First-principles data

With r2SCAN+rVV10, we obtain for vacancy-compensated Sb-doped Pca2₁ HfO2, Sb on 18.8% of cation sites and vacancies on 4.69% of O sites (fully relaxed, single Hf26Sb6O61 SQS) a mean Bader charge of Sb of 1.99 e, a mean Bader charge of Hf of 2.72 e and a mean Bader charge of O of -1.36 e.
With r2SCAN+rVV10, we obtain for Sb-doped m-Hf0.5Zr0.5O2 (P21/c), 18.8 cat% Sb, with 4.69% compensating O vacancies (fully relaxed, single Hf13Zr13Sb6O61 SQS) a mean Bader charge of Sb of 1.99 e, a mean Bader charge of Hf of 2.71 e, a mean Bader charge of Zr of 2.69 e and a mean Bader charge of O of -1.35 e.